DFT results

trigonal K2VS2F [#164]
functional: r2SCAN shifted to the HSE06 gap
long-wavelength index of refraction: 2.23
clamped-ion dielectric permittivity ε(∞): 4.99
n(589 nm): 3.06
birefringence in the long-wavelength limit: 0.608
optical anisotropy Δn (589 nm): 2.230
optical absorption edge at 1 μm⁻¹ (direct transitions only): 2.16 eV

orthorhombic CsLuZnSe3 [#63]
functional: r2SCAN+rVV10 shifted to the HSE06 gap
long-wavelength index of refraction: 2.30
clamped-ion dielectric permittivity ε(∞): 5.30
n(589 nm): 2.42
birefringence in the long-wavelength limit: 0.116
optical anisotropy Δn (589 nm): 0.145
Abbe number (νd): 14

TlCu2TeCl8 [P-1]
functional: r2SCAN+rVV10 shifted to the HSE06 gap
long-wavelength index of refraction: 2.71
clamped-ion dielectric permittivity ε(∞): 7.35
n(589 nm): 2.50
birefringence in the long-wavelength limit: 1.094
optical anisotropy Δn (589 nm): 0.530
optical absorption edge at 1 μm⁻¹ (direct transitions only): 0.76 eV

rhombohedral RbTlAl2Cl8 [#148]
functional: r2SCAN+rVV10 shifted to the HSE06 gap
long-wavelength index of refraction: 1.69
clamped-ion dielectric permittivity ε(∞): 2.86
n(589 nm): 1.71
birefringence in the long-wavelength limit: 0.006
optical anisotropy Δn (589 nm): 0.007
Abbe number (νd): 41

tetragonal YGe2TaO8 [#119]
functional: r2SCAN shifted to the HSE06 gap
long-wavelength index of refraction: 1.95
clamped-ion dielectric permittivity ε(∞): 3.81
n(589 nm): 1.99
birefringence in the long-wavelength limit: 0.106
optical anisotropy Δn (589 nm): 0.109
Abbe number (νd): 41

monoclinic FrRu(SO4)2 [#12]
functional: r2SCAN shifted to the HSE06 gap
long-wavelength index of refraction: 1.75
clamped-ion dielectric permittivity ε(∞): 3.06
n(589 nm): 1.79
birefringence in the long-wavelength limit: 0.113
optical anisotropy Δn (589 nm): 0.161
optical absorption edge at 1 μm⁻¹ (direct transitions only): 2.81 eV

triclinic C9H10ClF2NPd [#2]
functional: r2SCAN+rVV10 shifted to the HSE06 gap
long-wavelength index of refraction: 1.80
clamped-ion dielectric permittivity ε(∞): 3.23
n(589 nm): 1.84
birefringence in the long-wavelength limit: 0.329
optical anisotropy Δn (589 nm): 0.369
Abbe number (νd): 26

BiInGa2S6 [C2/c]
functional: r2SCAN shifted to the HSE06 gap
long-wavelength index of refraction: 2.71
clamped-ion dielectric permittivity ε(∞): 7.32
n(589 nm): 2.98
birefringence in the long-wavelength limit: 0.072
optical anisotropy Δn (589 nm): 0.083
optical absorption edge at 1 μm⁻¹ (direct transitions only): 2.61 eV

trigonal RbMnRhCl6 [#149]
functional: r2SCAN+U+rVV10 shifted to the HSE06 gap
long-wavelength index of refraction: 1.82
clamped-ion dielectric permittivity ε(∞): 3.31
n(589 nm): 1.88
birefringence in the long-wavelength limit: 0.038
optical anisotropy Δn (589 nm): 0.051
Abbe number (νd): 19

orthorhombic CsCuPuS3 [#63]
functional: r2SCAN+rVV10 shifted to the HSE06 gap
long-wavelength index of refraction: 2.60
clamped-ion dielectric permittivity ε(∞): 6.77
n(589 nm): 3.29
birefringence in the long-wavelength limit: 0.652
optical anisotropy Δn (589 nm): 1.655
optical absorption edge at 1 μm⁻¹ (direct transitions only): 1.72 eV

monoclinic Ca6Se5 [#12]
functional: r2SCAN+rVV10 shifted to the HSE06 gap
long-wavelength index of refraction: 2.58
clamped-ion dielectric permittivity ε(∞): 6.65
n(589 nm): 2.37
birefringence in the long-wavelength limit: 0.016
optical anisotropy Δn (589 nm): 0.513
optical absorption edge at 1 μm⁻¹ (direct transitions only): 1.12 eV

monoclinic Ga2SeS2 [#9]
functional: r2SCAN shifted to the HSE06 gap
long-wavelength index of refraction: 2.42
clamped-ion dielectric permittivity ε(∞): 5.87
n(589 nm): 2.56
birefringence in the long-wavelength limit: 0.038
optical anisotropy Δn (589 nm): 0.043
optical absorption edge at 1 μm⁻¹ (direct transitions only): 2.86 eV

trigonal SnAs4Te7 [#164]
functional: r2SCAN+rVV10 shifted to the HSE06 gap
long-wavelength index of refraction: 7.66
clamped-ion dielectric permittivity ε(∞): 58.7
n(589 nm): 4.98
birefringence in the long-wavelength limit: 0.602
optical anisotropy Δn (589 nm): 1.200
optical absorption edge at 1 μm⁻¹ (direct transitions only): 0.47 eV

monoclinic Rb3NdTm2Te6 [#12]
functional: r2SCAN+rVV10 shifted to the HSE06 gap
long-wavelength index of refraction: 2.47
clamped-ion dielectric permittivity ε(∞): 6.09
n(589 nm): 2.75
birefringence in the long-wavelength limit: 0.155
optical anisotropy Δn (589 nm): 0.279
optical absorption edge at 1 μm⁻¹ (direct transitions only): 2.85 eV

Pb3O(OH)2I2 [C2/m]
functional: r2SCAN shifted to the HSE06 gap
long-wavelength index of refraction: 2.19
clamped-ion dielectric permittivity ε(∞): 4.80
n(589 nm): 2.31
birefringence in the long-wavelength limit: 0.242
optical anisotropy Δn (589 nm): 0.312
Abbe number (νd): 13

monoclinic Na3LaSm2Se6 [#12]
functional: r2SCAN+rVV10 shifted to the HSE06 gap
long-wavelength index of refraction: 2.38
clamped-ion dielectric permittivity ε(∞): 5.64
n(589 nm): 2.54
birefringence in the long-wavelength limit: 0.132
optical anisotropy Δn (589 nm): 0.175
Abbe number (νd): 10